DFT results

Crystal  Symmetry  Case  Method  Remark  Result
diamond cubic Si  Fd-3m  Be on Si's site, charge -2, no free-carrier scattering  r2SCAN + T-matrix and Boltzmann transport  this method missed its lab check on dopants that give free carriers  critical defect density nc for a 10% loss of lattice thermal conductivity (LTC) at 300 K 4.4e+19 cm⁻³; critical defect density nc for a 50% loss of lattice thermal conductivity (LTC) at 300 K 6.2e+20 cm⁻³
4H-silicon carbide  #186  Cl_C center, 4H polytype, hexagonal (h) C site, charge +3, no free-carrier scattering, averaged over directions  PBEsol (partly with r2SCAN force constants) + T-matrix and Boltzmann transport  the same calculation in r2SCAN missed its lab check on dopants that give free carriers; the defect's scattering is probably a little low; from a small supercell, whose images affect the defect strongly  critical defect density nc for a 10% loss of lattice thermal conductivity (LTC) at 300 K 5.5e+18 cm⁻³; critical defect density nc for a 50% loss of lattice thermal conductivity (LTC) at 300 K 1e+20 cm⁻³
alpha-Al2O3  R-3c  Si on Al's site, charge -1, no free-carrier scattering, averaged over directions  r2SCAN + T-matrix and Boltzmann transport  this method missed its lab check on dopants that give free carriers; the defect's scattering is probably a little low  critical defect density nc for a 10% loss of lattice thermal conductivity (LTC) at 300 K 2.3e+19 cm⁻³; critical defect density nc for a 50% loss of lattice thermal conductivity (LTC) at 300 K 3.7e+20 cm⁻³
2H-aluminum nitride  -  As_N center, charge +1, 1 unpaired electron, no free-carrier scattering, averaged over directions  r2SCAN + T-matrix and Boltzmann transport  this method missed its lab check on dopants that give free carriers; the defect's scattering is probably a little low; leaves out scattering by the defect's spin or reorientation  critical defect density nc for a 10% loss of lattice thermal conductivity (LTC) at 300 K 1.5e+18 cm⁻³; critical defect density nc for a 50% loss of lattice thermal conductivity (LTC) at 300 K 2.8e+19 cm⁻³
ZnInGaO₄ (indium gallium zinc oxide)  #160  oxygen monovacancy (V_O), ordered model, (1 Zn + 3 In)-coordinated O site, charge +2, no free-carrier scattering, averaged over directions  PBEsol (partly with r2SCAN force constants) + T-matrix and Boltzmann transport  the same calculation in r2SCAN missed its lab check on dopants that give free carriers; the defect's scattering is probably a little low; the real, disordered material conducts heat much less well; a lower structure may have been missed; this charge state may not be the stable one  critical defect density nc for a 10% loss of lattice thermal conductivity (LTC) at 300 K 4.2e+19 cm⁻³; critical defect density nc for a 50% loss of lattice thermal conductivity (LTC) at 300 K 8.2e+20 cm⁻³
C (carbon)  #227  Cuᵢ center, charge +1, no free-carrier scattering  PBEsol (partly with r2SCAN force constants) + T-matrix and Boltzmann transport  the same calculation in r2SCAN missed its lab check on dopants that give free carriers; may not be converged in the phonon mesh; from a small supercell, whose images affect the defect strongly; rough, as a distortion around the defect is nearly unstable  critical defect density nc for a 10% loss of lattice thermal conductivity (LTC) at 300 K 8.2e+17 cm⁻³; critical defect density nc for a 50% loss of lattice thermal conductivity (LTC) at 300 K 1.1e+19 cm⁻³
diamond-cubic Ge  Fd-3m  Ca on Ge's site, charge -2, Ca relaxed off the site, like an interstitial beside a vacancy, no free-carrier scattering  PBEsol (partly with r2SCAN force constants) + T-matrix and Boltzmann transport  the same calculation in r2SCAN missed its lab check on dopants that give free carriers; from a small supercell, whose images affect the defect strongly; the host's gap nearly or wholly closes in this functional; rough, as an atom is too loosely held to be harmonic; sensitive to a small gap between the defect's levels  critical defect density nc for a 10% loss of lattice thermal conductivity (LTC) at 300 K 2.7e+18 cm⁻³; critical defect density nc for a 50% loss of lattice thermal conductivity (LTC) at 300 K 4.7e+19 cm⁻³
bixbyite indium oxide  -  Mg_In center, C2-symmetric In site, charge -1, no free-carrier scattering  r2SCAN + T-matrix and Boltzmann transport  this method missed its lab check on dopants that give free carriers; the defect's scattering is probably a little low  critical defect density nc for a 10% loss of lattice thermal conductivity (LTC) at 300 K 2.2e+20 cm⁻³
zinc-blende GeSi  -  Ta_Ge center, ordered model, charge -1, 2 unpaired electrons, no free-carrier scattering  HSE06 (partly with r2SCAN force constants) + T-matrix and Boltzmann transport  the same calculation in r2SCAN missed its lab check on dopants that give free carriers; leaves out scattering by the defect's spin or reorientation; from a small supercell, whose images affect the defect strongly; the real, disordered material conducts heat much less well  critical defect density nc for a 10% loss of lattice thermal conductivity (LTC) at 300 K 1.1e+18 cm⁻³; critical defect density nc for a 50% loss of lattice thermal conductivity (LTC) at 300 K 2.5e+19 cm⁻³
wurtzite zinc oxide  #186  Cd_Zn center, neutral, averaged over directions  HSE06 (partly with r2SCAN force constants) + T-matrix and Boltzmann transport  the same calculation in r2SCAN missed its lab check  critical defect density nc for a 10% loss of lattice thermal conductivity (LTC) at 300 K 1.8e+19 cm⁻³; critical defect density nc for a 50% loss of lattice thermal conductivity (LTC) at 300 K 4.2e+20 cm⁻³
beta-gallium oxide  -  oxygen monovacancy (V_O), fourfold O site, neutral, averaged over directions  HSE06 (partly with r2SCAN force constants) + T-matrix and Boltzmann transport  the same calculation in r2SCAN missed its lab check; a lower structure may have been missed; this charge state may not be the stable one  critical defect density nc for a 10% loss of lattice thermal conductivity (LTC) at 300 K 5.3e+19 cm⁻³
β-Si3N4  P63/m  As on N's site, 6h N site, neutral, As relaxed off the site, averaged over directions  r2SCAN + T-matrix and Boltzmann transport  this method missed its lab check; may not be converged in the phonon mesh; this method makes the pure crystal's conductivity far too high; a defect's relative effect may be much too large  critical defect density nc for a 10% loss of lattice thermal conductivity (LTC) at 300 K 3e+18 cm⁻³; critical defect density nc for a 50% loss of lattice thermal conductivity (LTC) at 300 K 4.4e+19 cm⁻³
wurtzite GaN  P63mc  K on Ga's site, charge -2, no free-carrier scattering, averaged over directions  r2SCAN + T-matrix and Boltzmann transport  this method missed its lab check on dopants that give free carriers; the defect's scattering is probably a little low  critical defect density nc for a 10% loss of lattice thermal conductivity (LTC) at 300 K 3.9e+18 cm⁻³; critical defect density nc for a 50% loss of lattice thermal conductivity (LTC) at 300 K 5.5e+19 cm⁻³
rock-salt magnesium oxide  -  La_Mg center, charge +1, no free-carrier scattering  HSE06 (partly with r2SCAN force constants) + T-matrix and Boltzmann transport  the same calculation in r2SCAN missed its lab check on dopants that give free carriers; the defect's scattering is probably a little low  critical defect density nc for a 10% loss of lattice thermal conductivity (LTC) at 300 K 1.4e+19 cm⁻³; critical defect density nc for a 50% loss of lattice thermal conductivity (LTC) at 300 K 2e+20 cm⁻³
zinc-blende aluminum arsenide  #216  Znᵢ center, charge +2, no free-carrier scattering  r2SCAN + T-matrix and Boltzmann transport  this method missed its lab check on dopants that give free carriers; the defect's scattering is probably a little low  critical defect density nc for a 10% loss of lattice thermal conductivity (LTC) at 300 K 3.5e+18 cm⁻³; critical defect density nc for a 50% loss of lattice thermal conductivity (LTC) at 300 K 4.8e+19 cm⁻³
c-boron arsenide  -  Liᵢ center, charge +1, no free-carrier scattering  r2SCAN + T-matrix and Boltzmann transport  this method missed its lab check on dopants that give free carriers  critical defect density nc for a 10% loss of lattice thermal conductivity (LTC) at 300 K 1.6e+18 cm⁻³; critical defect density nc for a 50% loss of lattice thermal conductivity (LTC) at 300 K 1.8e+19 cm⁻³
zinc-blende gallium phosphide  #216  Mo_Ga center, charge -1, no free-carrier scattering  r2SCAN + T-matrix and Boltzmann transport  this method missed its lab check on dopants that give free carriers; the defect's scattering is probably a little low  critical defect density nc for a 10% loss of lattice thermal conductivity (LTC) at 300 K 3.5e+19 cm⁻³; critical defect density nc for a 50% loss of lattice thermal conductivity (LTC) at 300 K 5e+20 cm⁻³